Relaxed structures from a DFT study of an ordered monolayer of the phosphonic acid C11H23O3P (R-PO(OH)2 → RPO3H* + H*, R = undec-10-enyl, H* on a surface anion) on bare AlN(10-10)

They can include metastable forms, forms that only their symmetry keeps from distorting, and reference structures, such as a clean host or a free molecule. Many lattices were held, and may come from another functional. Learned potentials proposed many of the starting structures, and made any amorphous part.

A slab (40 Al, 22 C, 46 H, 40 N, 6 O and 2 P atoms), relaxed in rev-vdW-DF2 with the first 40 atoms held:
156
Lattice="-1.9475 10.235 0 -7.8182 1.4622 0 0 0 42" pbc="T T F"
N -2.256 0.931 1
N -7.336 3.856 1
N -4.598 5.318 1
N -1.861 6.78 1
N -6.941 9.704 1
Al -6.512 2.313 1.201
Al -3.774 3.775 1.201
Al -1.037 5.237 1.201
Al -6.117 8.161 1.201
Al -3.379 9.623 1.201
Al -1.162 2.178 1.763
N -4.794 2.39 1.84
N -2.057 3.852 1.84
Al -6.243 5.102 1.763
Al -3.505 6.564 1.763
N -7.137 6.777 1.84
N -4.399 8.239 1.84
Al -8.585 9.489 1.763
Al -5.847 10.951 1.763
N -9.48 11.163 1.84
N -0.898 1.683 3.64
N -5.979 4.608 3.64
N -3.241 6.07 3.64
N -8.321 8.994 3.64
N -5.583 10.456 3.64
Al -0.01 0.019 3.68
Al -5.09 2.944 3.68
Al -2.352 4.406 3.68
Al -7.433 7.33 3.68
Al -4.695 8.792 3.68
Al -2.541 1.465 4.512
N -6.175 1.681 4.535
N -3.437 3.143 4.535
Al -7.621 4.389 4.512
Al -4.884 5.851 4.512
N -8.517 6.067 4.535
Al -2.146 7.314 4.512
N -5.78 7.529 4.535
N -3.042 8.991 4.535
Al -7.226 10.238 4.512
N -2.263 0.952 6.328
Al -6.457 2.204 6.344
Al -3.718 3.667 6.342
N -4.615 5.338 6.325
N -1.865 6.805 6.329
Al -6.062 8.056 6.339
Al -3.315 9.511 6.344
N -6.963 9.728 6.327
N -7.351 3.884 6.352
Al -0.974 5.122 6.356
Al -3.917 0.739 7.213
Al -1.191 2.201 7.237
N -4.815 2.418 7.244
N -2.083 3.869 7.242
Al -6.246 5.142 7.24
Al -3.514 6.584 7.218
N -4.411 8.261 7.228
N -7.139 6.817 7.255
Al -8.595 9.5 7.257
N -9.488 11.19 7.263
Al -5.075 2.928 9.046
N -3.249 6.072 8.992
Al -4.706 8.791 9.016
N -5.589 10.452 8.988
Al -7.814 1.472 9.062
N -0.897 1.662 9.087
Al -2.329 4.426 9.071
N -5.957 4.598 9.086
Al -7.465 7.312 9.092
N -8.332 8.998 9.086
Al -7.688 4.521 9.738
N -6.158 1.661 9.928
N -3.416 3.108 9.889
N -8.526 6.067 9.885
N -5.762 7.508 9.912
N -3.044 8.98 9.873
Al -7.201 10.218 9.947
Al -2.563 1.428 9.957
Al -4.838 5.854 9.975
Al -2.174 7.279 9.962
H -6.168 1.922 10.935
H -3.622 3.372 10.873
H -5.917 7.839 10.883
H -3.229 9.242 10.857
O -2.516 0.795 11.613
O -4.346 5.384 11.59
O -6.704 9.824 11.595
O -2.329 6.935 11.656
P -5.831 10.867 12.44
O -4.594 1.95 12.544
H -2.24 4.006 12.616
P -3.336 6.136 12.585
H -8.191 7.125 12.666
H -6.774 4.804 12.782
H -0.585 2.682 13.144
C -2.279 4.861 13.313
O -4.058 7.007 13.547
C -7.483 4.558 13.604
C -8.684 6.849 13.615
H -3.319 9.735 13.588
H -5.667 8.94 13.805
H -6.83 2.516 13.979
C -5.422 10.003 13.971
H -4.771 3.712 14.168
H -2.769 4.502 14.232
H -8.762 7.78 14.205
C -7.822 5.84 14.377
C -3.956 10.098 14.413
C -6.869 3.485 14.509
H -1.723 0.913 14.598
H -6.882 6.336 14.677
H -6.107 10.394 14.744
H -1.703 8.802 14.905
C -5.462 3.796 15.022
H -8.342 5.553 15.312
H -7.55 3.341 15.37
H -5.393 4.834 15.398
H -4.161 8.244 15.46
H -2.958 2.537 15.602
C -3.686 9.221 15.64
H -5.296 1.792 15.81
C -2.194 8.985 15.883
H -7.757 8.926 15.985
C -5.038 2.822 16.122
H -2.395 6.894 16.344
H -9.535 11.352 16.302
C -3.552 2.867 16.476
H -4.157 9.654 16.541
H -3.238 3.906 16.69
H -6.025 7.391 16.792
C -1.916 7.788 16.791
H -5.635 3.017 17.036
C -8.243 8.977 16.981
H -1.114 1.583 17.163
H -8.473 6.844 17.236
H -3.611 0.963 17.482
H -4.168 5.781 17.526
H -7.771 9.831 17.505
C -3.224 1.982 17.687
C -7.948 7.681 17.735
H -6.681 5.226 17.825
C -6.456 7.364 17.811
H -2.401 7.935 17.775
C -1.76 1.901 17.992
C -6.162 5.993 18.435
H -5.931 8.151 18.385
C -4.699 5.684 18.481
H -3.772 2.355 18.572
H -8.372 7.739 18.756
C -1.201 2.178 19.173
H -7.943 3.554 19.333
H -6.596 5.932 19.449
H -2.937 5.118 19.521
C -4.008 5.326 19.567
H -1.807 2.497 20.027
H -4.494 5.227 20.543
